gas-phase dissociative electron attachment e⁻ + SnMe3(SMe) → SnMe3 + SMe⁻
functional: ωB97M-V//ωB97X-D3(BJ)
remark: not checked against measurements
thermodynamic threshold (T = 0 K): 1.28 eV

PH3⁺ + Co(CO)(NO) + 2e⁻ fragmentation channel of gas-phase Co(CO)(NO)(PH3) under electron impact
functional: B2GP-PLYP-D3(BJ)//ωB97X-D3(BJ)
remark: not checked against measurements
thermodynamic threshold (T = 0 K): 10.95 eV